When orthorhombic LaRe$_{2}$Si$_{2}$ (space group Imma, no. 74) (r2SCAN-optimized geometry with lattice parameters a < b < c) is calculated with PBEsol + Boltzmann transport with a constant mean free path (remark: not checked against measurements), the transverse orbital magnetoresistance Δρ/ρ (averaged over three axes, with field times mean free path at 100 T nm) is 1.8 %, the transverse orbital magnetoresistance Δρ/ρ (averaged over three axes, with field times mean free path at 1000 T nm) is 58 %, the longitudinal orbital magnetoresistance Δρ/ρ (averaged over three axes, with field times mean free path at 100 T nm) is 0.79 % and the longitudinal orbital magnetoresistance Δρ/ρ (averaged over three axes, with field times mean free path at 1000 T nm) is 18 %.
When the gas-phase dissociative electron attachment e⁻ + ZnEtI → ZnI + C2H5⁻ is calculated with r²SCAN-D4//ωB97X-D3(BJ) (remark: not checked against measurements), the thermochemical threshold energy at 0 K is 3.03 eV.
When hexagonal hafnium lead carbide (Hf$_{2}$PbC) (space group P6$_{3}$/mmc, no. 194) (single-crystalline, (11$\bar{2}$0) top surface, I ∥ [1$\bar{1}$00], specularity parameter p = 0 at all surfaces) is calculated with r²SCAN + a Boltzmann size-effect model (remark: not checked against measurements; its bulk resistivity comes from a calculation that missed its lab check), the thin-film resistivity at 295 K (5 nm thick) is 22.5 μΩ cm, the thin-film resistivity at 295 K (10 nm thick) is 17.6 μΩ cm and the thin-film resistivity at 295 K (20 nm thick) is 14.9 μΩ cm.
We ran hybrid DFT (HSE06) on an O vacancy defect (Vac$_{\mathrm{O}}$) in hafnon (hafnium silicate) (spin state with total moment 0 μB for defect charge +2 and 1 μB for defect charge +1) (remark: one charge is never the lowest (negative U); one vibration describes it poorly; such barriers missed their lab check, and real ones can be far lower) and found that its classical capture barrier from the configuration-coordinate curves (electron capture at charge +2) is 1.61 eV, its Marcus capture barrier (electron capture at charge +2) is 0.14 eV, its classical capture barrier from the configuration-coordinate curves (hole capture at charge +1) is 0.27 eV and its Marcus capture barrier (hole capture at charge +1) is 0.16 eV.
When the gas-phase reaction AlH2(CH3) → AlH(CH2) + H2 is calculated with optB88-vdW//PBE0-D3(BJ) (remark: the same calculation in ωB97M-V missed its lab check on main-group barriers), the activation enthalpy at 298 K (one step) is 262.0 kJ/mol.
When the gas-phase dissociation Ir(thd)(CO) → Ir(CO) + thd (thd: 2,2,6,6-tetramethyl-3,5-heptanedionato) is calculated with B2GP-PLYP-D3(BJ)//ωB97X-D3(BJ) (remark: not checked against measurements), the bond dissociation energy at 0 K is 3.85 eV.
When the Ir(CH$_{2}$CHCH$_{2}$)$_{3}$* → Ir(CH$_{2}$CHCH$_{2}$)$_{2}$(CH$_{2}$CHCH)* + H* step on the Si-terminated IrSi(011) slab (axes b < a < c) is calculated with optB88-vdW//rev-vdW-DF2 (remark: the same calculation in rev-vdW-DF2 missed its lab check), the activation barrier from the adsorbed reactant is 1.11 eV and the energy of the transition state relative to the gas-phase reactant is -1.29 eV.
We ran HSE06 on r²SCAN geometries on a Ga atom (bonded to 4 O; 3.75 Å from the defect) at an O vacancy (charge +2; the missing O was bonded to 3 In and 1 Ga; nearest metals In at 2.2 Å, Ga at 2.2 Å, In at 2.4 Å, In at 2.9 Å and Zn at 3.5 Å) in amorphous form of InGaZnO$_{4}$ (remark: such values missed their lab check; a learned potential made the glass) and found that its quadrupole coupling C_Q of ⁷¹Ga is -12.2 MHz.
We ran ωB97X-D3(BJ) on gaseous IrF3Cl (name: chlorotrifluoroiridium) and found that its Hirshfeld charge on the Ir atom is 0.60 e, its least positive Hirshfeld charge on one F atom is -0.19 e, its most positive Hirshfeld charge on one F atom is -0.18 e, its Hirshfeld charge on the Cl atom is -0.05 e, its Hirshfeld spin population on the Ir atom is 2.06 and its lowest Hirshfeld spin population on one F atom is 0.20.
When gaseous Ge(allyl)Cl3⁻ (doublet, anion of: (allyl)trichlorogermane) is calculated with ωB97X-D3(BJ), the zero-point energy is 2.010 eV.
We ran DFT (r2SCAN) on B on C's site at the 30° Shockley partial in C (space group Fd-3m) (Burgers vector 1/6⟨112⟩, line along ⟨110⟩, glide plane (111), core structure: glide set, with its core atoms paired along the line, one defect per 10.1 Å of line) and found that its distance from B to its nearest atom (at the core, charge -1) is 1.53 Å, its Löwdin charge of B (at the core, charge -1) is -0.02 e, its distance of its best site from the core's centre (charge -1) is 1.8 Å and its excess Voronoi volume of its best site in the clean core (charge -1) is 8.4 %.
When Cd at the C position (Cd$_{\mathrm{C}}$) in β-silicon carbide (q = +1, 3 unpaired spins, without phonon-carrier scattering) is calculated with HSE06 (partly with r²SCAN force constants) + T-matrix and Boltzmann transport (remark: the same calculation in r2SCAN missed its lab check on dopants that give free carriers; the defect's scattering is probably a little low; leaves out scattering by the defect's spin or reorientation; may not be converged in the phonon mesh; from a small supercell, whose images affect the defect strongly), the threshold defect concentration (lowering the lattice thermal conductivity at 300 K by 10%) is 3.4e+18 cm⁻³ and the threshold defect concentration (lowering the lattice thermal conductivity at 300 K by 50%) is 4.4e+19 cm⁻³.